{"compound": "Ca4Ir4Ga2SiGe", "space_group": "I4mm", "method": "MACE-MPA-0 (machine-learned potential)", "transverse speed of sound in a polycrystal [km/s]": 2.177, "elastic Debye temperature [K]": 261.9}
{"compound": "ZnCu2Au", "space_group": "Pmmm", "method": "GGA-PBEsol", "transverse speed of sound in a polycrystal [km/s]": 1.787, "elastic Debye temperature [K]": 253.5}
{"compound": "Be3Li6Si2Ge", "space_group": "Imm2", "method": "SevenNet-l3i5 (machine-learned potential)", "transverse speed of sound in a polycrystal [km/s]": 3.504, "elastic Debye temperature [K]": 508.4}
{"compound": "H4Hg2N2BrCl", "space_group": "Pmm2", "method": "rev-vdW-DF2", "transverse speed of sound in a polycrystal [km/s]": 1.302, "elastic Debye temperature [K]": 173.3}
{"compound": "Ta2Ti2Mo5", "space_group": "Fmm2", "method": "EAM (force field)", "transverse speed of sound in a polycrystal [km/s]": 2.906, "elastic Debye temperature [K]": 380.6}
{"compound": "Na8Rb2Cs2As3P", "space_group": "Fmm2", "method": "SevenNet-0 (machine-learned potential)", "remark": "doubtful: it relaxed to a cell whose proportions differ from the given one's by over 8%", "transverse speed of sound in a polycrystal [km/s]": 1.726, "elastic Debye temperature [K]": 175.5}
{"compound": "Ge4Si9C", "space_group": "Cm", "method": "r²SCAN", "transverse speed of sound in a polycrystal [km/s]": 4.500, "elastic Debye temperature [K]": 553.7}
{"compound": "GaAl3NPAs2", "space_group": "Cm", "method": "r²SCAN", "transverse speed of sound in a polycrystal [km/s]": 3.875, "elastic Debye temperature [K]": 484.8}